K3Gd3O5NH (space group Cm) / r²SCAN (remark: the magnetic order is undecided) / net spin moment 0.54 μB/atom